Computed values

According to r2SCAN+D4, Zn4Se3Te in I-42m has a computed band-gap energy of 1.77 eV.
At the SCAN level, Al₂S₂Se in Immm shows a computed band-gap energy of 1.31 eV.
According to DD-RSH-CAM, ordered In₀.₂Al₀.₈P₀.₆As₀.₄ in I4̄m2 has a computed band-gap energy of 2.00 eV.
At the PBEsol+SOC level, SnGeSi₄ in P3m1 (-0.8% uniaxial strain parallel to [0001]) shows a computed band-gap energy of 0.00 eV.
At the HSE06 level, SrB2PtO6 in R-3 (at 8 GPa) shows a computed band-gap energy of 4.16 eV.
According to WC, ordered Cd₀.₂₅Hg₀.₂₅Zn₀.₅Se in P3m1 (2 GPa) (remark: doubtful: the gap is so narrow that the bands may be crossed or inverted) has a computed band-gap energy of 0.08 eV.
According to r2SCAN, Ag₂Rh₅ in I4/mmm (uniaxial strain ∥ [001]: +3%, transverse dimensions constant) has a computed band-gap energy of 0.00 eV.
According to r2SCANh, CuAgGeS2Te in Cm (+3% biaxial strain in the (010) plane) has a computed band-gap energy of 1.06 eV.
According to GW (G₀W₀@r2SCAN), MgAl₄As₄Se in R3m has a computed band-gap energy of 2.24 eV.
According to HSE06, ordered Ga₀.₅Al₀.₅BN₂ in R3m ((0001) biaxial strain, ε∥ = +1%, ε⊥ = 0) has a computed band-gap energy of 4.08 eV.
According to r2SCAN+SOC, ordered Cs₀.₅K₀.₅HCl₂ in I422 has a computed band-gap energy of 5.99 eV.
According to MVS, ordered NaBeAs₀.₂₅P₀.₇₅ in I4mm has a computed band-gap energy of 2.19 eV.
At the PBEsol level, B₇NP₆ in I4̄m2 (-1.2% uniaxial strain parallel to [001]) shows a computed band-gap energy of 0.37 eV.
According to r2SCANh, ScInPbCl6 in P312 has a computed band-gap energy of 3.94 eV.
According to HSE06, SrAg2Ga in R-3m (-1.6% uniaxial strain along [1-100]) has a computed band-gap energy of 0.00 eV.
According to PBEsol0, ordered Sc₀.₄In₀.₄Al₀.₂N in R3m has a computed band-gap energy of 3.69 eV.